Ba2BiNbO6 (Fm-3m) was studied in MACE-MPA-0 (machine-learned potential), where its atomic volume equals 16.6 Å3/atom.